monoclinic C₁₀H₁₀FN₂O₂V (C2/c) was studied in r2SCAN+rVV10, where its hole effective mass along a direction 7° from [101̄] equals 17 m_0.
Y3Sc5 (Pmm2) was studied in r2SCAN, where its Y 4d orbital occupancy per atom equals 2.2, its occupied Y 4d band center relative to the Fermi level equals -1.04 eV, its Sc 3d orbital occupancy per atom equals 1.8 and its occupied Sc 3d band center relative to the Fermi level equals -0.91 eV.
Within r2SCAN, orthorhombic La₂Zn₃Si₆ (Cmcm) is found to have a La 5d projected DOS at the Fermi level (states/eV per La atom) of 0.46, a La 4f projected DOS at the Fermi level (states/eV per La atom) of 0.072, a Zn 3d projected DOS at the Fermi level (states/eV per Zn atom) of 0.011 and a Si 3p projected DOS at the Fermi level (states/eV per Si atom) of 0.20.
Within r2SCAN+rVV10, tetragonal Sr₈Sb₅S (I4̄) is found to have an enthalpy of formation of -1.39 eV/atom.
orthorhombic BaCeCuSe₂S (Cmcm) was studied in HSE06, where its theoretical Eg^dir equals 2.31 eV.
Within r2SCAN, tetragonal ScNbPd₆ (P4/mmm) is found to have an incompressibility of 186 GPa.
Within r2SCAN, tetragonal PdCu₄Zn₄ (I4/mmm) is found to have a ratio of absorption cross-section to particle volume for a small sphere suspended in water at wavelengths of 400 to 700 nm of 26 μm²/μm³ and a ratio of absorption cross-section to particle volume for a small sphere suspended in water at wavelengths of 700 to 1350 nm of 1.0 μm²/μm³.
hexagonal HfZrSbAs (P6₃mc) was studied in r2SCAN, where its C11 equals 169 GPa, its C12 equals 79.7 GPa, its C13 equals 92.2 GPa, its C33 equals 190 GPa and its C44 equals 110 GPa.
tetragonal SrHfPt (P4/nmm) was studied in r2SCAN, where its bare intraband plasma frequency ħω_p equals 3.42 eV, its lowest principal unscreened plasma frequency equals 1.53 eV, its ħω of the lowest plasmon equals 12.07 eV, its αs (opaque sample) equals 55 %, its luminous transmittance T_lum for a 10 nm thin film equals 33 % and its hyperbolic spectral bandwidth Δ(ħω) equals 0.00 eV.
Within r2SCAN, HfO(SO4) (C2/c) is found to have an electric field gradient (EFG) Vzz at sulfur nuclei of -1.80 ×10²¹ V/m², an asymmetry parameter η of the S EFG tensor of 0.69, an unsigned quadrupole coupling constant (QCC) of S of 3.02 MHz and a S NQR frequency ν_NQR (highest line) of 1.62 MHz.
Within r2SCAN, monoclinic GdY₁₅O₂₄ (C2) is found to have an O 2p orbital occupancy per atom of 4.9 and a barycentre of the filled part of the O 2p band referenced to the valence band edge Ev of -1.43 eV.
As measured, PuOCl (P4/nmm) has a formation enthalpy of -222.8 kcal/mol (298 K). As measured, PuOCl (tetragonal, PbFCl type, P4/nmm) has a density of 8.81 g/cm³. rhombohedral PuOCl (R3̄m) was studied in r2SCAN+rVV10, where its energy above the ground-state hull equals 63 meV atom⁻¹, its E_coh equals 5.73 eV/atom, its calculated density equals 7.84 g/cm³ and its E_form (SOC) equals -3.073 eV/atom.
tetragonal FeRhPtGa (I4̄m2) was studied in r2SCAN, where its net magnetization equals 0.85 T and its spin polarization at the Fermi level equals -10 %.
orthorhombic SrCaSn₂O₆ (Pmn2₁) was studied in r2SCAN, where its K/G equals 1.88, its longitudinal wave velocity equals 6.84 km/s, its speed of sound (transverse waves) equals 3.81 km/s, its average sound speed v_avg equals 4.24 km/s, its Debye temperature equals 540 K and its minimum lattice thermal conductivity equals 1.5 W/mK.
TiCu5 (Cmmm) was studied in r2SCAN, where its wavelength of the dip in R(λ) equals 700 nm and its reflectance at the dip equals 47 %.
Within r2SCAN+U, trigonal BiMn₂O₆ (P3̄1m) is found to have a C11 of 324 GPa, a C12 of 124 GPa, a C13 of 120 GPa, a C33 of 228 GPa, a C44 of 95.8 GPa and a C15 of -17.9 GPa.
hexagonal Mo₂GeB (P6₃/mmc) was studied in r2SCAN, where its ρλ product along the least favorable axis equals 12.4 ×10⁻¹⁶ Ω m².
Within r2SCAN, cubic Hf₆PtSn (Pm3̄) is found to have an enthalpy of formation of -0.40 eV/atom.
orthorhombic Ir₇Zn₅B₃ (Pmma) was studied in r2SCAN, where its average net Bader charge per Ir atom equals -0.55 e, its average net Bader charge per Zn atom equals 0.62 e and its average net Bader charge per B atom equals 0.26 e.
monoclinic SrCa₃Mg₄Si₈O₂₄ (P2) was studied in r2SCAN, where its Si 3p orbital occupancy per atom equals 0.9, its barycentre of the filled part of the Si 3p band referenced to the valence band edge Ev equals -4.26 eV, its O 2p orbital occupancy per atom equals 5.3 and its barycentre of the filled part of the O 2p band referenced to the valence band edge Ev equals -2.46 eV.
rhombohedral BaScF₆ (R3̄m) was studied in r2SCAN, where its interband part of Im ε(ω) at a photon energy of 0.5 eV equals 7.2, its interband part of Im ε(ω) at a photon energy of 0.75 eV equals 1.5, its interband part of Im ε(ω) at a photon energy of 1 eV equals 1.1, its interband part of Im ε(ω) at a photon energy of 1.25 eV equals 0.33, its interband part of Im ε(ω) at a photon energy of 1.5 eV equals 0.13 and its interband part of Im ε(ω) at a photon energy of 2 eV equals 0.08.
monoclinic FeGaF₅ (C2/m) was studied in r2SCAN+U, where its electron DOS mass mde equals 0.51 m_0, its effective DOS Nc (T = 300 K) equals 9.3e+18 cm^-3, its separation between the lowest conduction band and the next one of the same spin equals 0.66 eV, its hole density-of-states effective mass equals 40 m_0, its effective DOS Nv (T = 300 K) equals 6.3e+21 cm^-3 and its valence-band separation Ev1 − Ev2 within the VBM spin channel equals 1.70 eV.
monoclinic La₂PtAg (P2₁/m) was studied in r2SCAN, where its 450 nm reflectance equals 41 %, its 550 nm reflectance equals 46 %, its 633 nm reflectance equals 54 % and its 650 nm reflectance equals 55 %.
Within r2SCAN+rVV10, Cs3KNp2Se6 (C2/m) is found to have an energy above the ground-state hull of 3 meV atom⁻¹, an E_coh of 4.04 eV/atom, a calculated density of 5.55 g/cm³ and an E_form (SOC) of -1.595 eV/atom.